Calculated properties

crystal & space group & case & theory & remark & result \\
\hline
H$_2$YGaO$_4$ & Pm & - & HSEsol & - & calculated smallest direct gap 4.846 eV \\
HfSi$_5$C$_5$Sn & P3m1 & - & DFT (PBE) & - & density of states within about 0.4 eV of the Fermi level 0.155 states/eV per atom \\
ZrSSe & - & sheet & PET-MAD-S 1.6 (machine-learned potential) & - & lowest optical phonon at the zone centre (negative if imaginary) 105.3 cm⁻¹ \\
Zn$_5$S$_3$SeTe & Imm2 & -0.5% biaxial strain parallel to (001) & r2SCAN meta-GGA & - & volume 21.7 Å³/atom \\
WMo$_3$S$_4$Se$_4$ & Pm & - & HSE06@PBE & - & calculated smallest direct gap 1.608 eV \\
fluorite-type cobalt disilicide & Fm-3m & -0.75% biaxial strain parallel to (001) & r2SCAN meta-GGA & - & density of states within about 0.2 eV of the Fermi level 0.328 states/eV per atom; mean Fermi velocity 7.805 10⁵ m/s \\
HgBi$_2$ & Fmmm & - & DFT-LDA & - & density of states within about 0.4 eV of the Fermi level 0.413 states/eV per atom \\
TiAlI$_6$ & R3 & - & DFT-LDA & - & magnetic moment 0.12 μB/atom \\
PtIn2 & I4/mcm & - & PET-OMat-S (machine-learned potential) & - & shear modulus (Hill average) 24.71 GPa; Young's modulus (Hill average) 67.92 GPa; elastic constant C11 124.0 GPa; elastic constant C12 72.98 GPa; elastic constant C13 65.34 GPa; elastic constant C33 156.3 GPa \\
Fe3Co2Ni & P-3m1 & - & WC & - & magnetic moment 2.03 μB/atom \\
HfTiNb2N4 & P2/m & -0.75% biaxial strain in the (001) plane & r2SCAN meta-GGA & - & lattice constant a 5.313 Å; lattice constant b 3.081 Å; lattice constant c 5.463 Å; density 9.194 g/cm³; mean distance to the nearest neighbour 2.165 Å; shortest distance from Hf to its first shell of neighbours 2.175 Å \\
In$_2$YAlN$_4$ & I-4 & - & MACE-MPA-0 (machine-learned potential) & without LO-TO splitting & highest zone-center phonon 610 cm-1 \\
MgGePb$_2$N$_4$ & Fmm2 & - & DFT (PBEsol) & - & density of states within about 0.4 eV of the Fermi level 0.333 states/eV per atom; energy relative to the I-4 order 44.46 meV/atom \\
AgNa$_2$N & P4/mmm & - & DFT (PBE) & doubtful: it includes the strain energy of another functional's geometry & formation energy 0.22 eV/atom \\
SnNiPF & P4/mmm & external pressure of 12 GPa & DFT (PBE) & - & volume 15.1 Å³/atom \\
Cd$_3$Ge$_2$MgO$_6$ & P4mm & - & rVV10 & - & formation energy -1.14 eV/atom \\